First-principles data

The band of the bend of OH bonded to Si (the lower in wavenumber of 2 such; 3 modes per cell) at the reacting site before the step O-H* + O-Ru(C5H5)* → (O)2Ru* + CpH (earlier: RuCp2 binds at O-H and loses Cp as CpH) on amorphous SiO2 with 4.1 OH per nm² (1.5 nm² cell) was studied in r²SCAN+rVV10 (remark: one small patch, and a learned potential made the glass), where its relative weight of the specified vibration in the band equals 63 %.
The band of the twist of BH2 bonded to two Si (mixed with the wag of H bonded to B and Si; one mode per cell) at the reacting site after the step B2H6(g) → BH3* + BH3(g) (at the two atoms of one dimer (bare Si and bare Si)) on otherwise H-covered Si0.25Ge0.75(001)-2×1 (2.5 nm² cell) was studied in r²SCAN+rVV10 (remark: the product may have lower forms), where its relative weight of the specified vibration in the band equals 58 %.
Within r²SCAN+rVV10, the band of the wag of CH2 bonded to C and Ir (one mode per cell) at the reacting site after the step Pt(MeCp)Me3 → C9H15Pt* + H* (Pt(MeCp)Me3 dissociates at a C-H bond of the ring's methyl) on Ir(111) with no preadsorbed species (1.0 nm² cell) (remark: the product may have lower forms) is found to have a relative weight of the specified vibration in the band of 59 %.
Within r²SCAN+rVV10, the band of the antisymmetric Sn-O stretch of O bonded to Hf and three Sn (the higher in wavenumber of 2 such; one mode per cell) at the reacting site after the step HfCl4 → HfCl3* + Cl* on bare SnO2(110) in the rutile structure (1.3 nm² cell) (remark: the product may have lower forms; less sure, as it couples to atoms that were held) is found to have a relative weight of the specified vibration in the band of 73 %.